DFT results

compound  space group  case  functional  remark  result
triclinic Fe5Na4Ge7O24  P1, No. 1  -  r2SCAN+U  -  bulk modulus 83 GPa
monoclinic RhAlBr2Cl4  C2/c, No. 15  -  r2SCAN+rVV10  -  bulk modulus 24 GPa
orthorhombic Cd2Hg2Te3Se  Pmm2, No. 25  (001) slab  r2SCAN+rVV10  may be polar  surface energy 0.65 J/m²
tetragonal InCs2Br5  P4/mmm, No. 123  -  r2SCAN+rVV10  -  magnetic moment 0.00 μB per atom